Computed values

Crystal	Symmetry	Method	Remark	Result
BaPbMo₂O₆	Fm3̄m, no. 225	DFT-r2SCAN	doubtful: the cell and its end members may not have kept one structure	mixing energy relative to BaMoO₃ and PbMoO₃ in the Pm3̄m structure 0.210 meV/atom
Ir2CuNi	I-4m2	DFT-PBEsol	-	average volume per atom 13 Å³ per atom